Fe at the In position in bixbyite In$_2$O$_3$ (Ia$\bar{3}$) (charge +1, spin 2, on the In site with 6 O at a mean 2.19 Å, about C2 symmetry, nucleus: In with 6 O at 2.17 to 2.21 Å, 3.36 Å from the atom with the most spin, mean of 2 alike) was studied in HSE06 (remark: the isotropic part lacks core polarization), where its Fermi contact hyperfine parameter a of ¹¹⁵In equals 3.34 MHz and its anisotropic ¹¹⁵In hyperfine interaction constant b (A∥ = a + 2b) equals 0.58 MHz.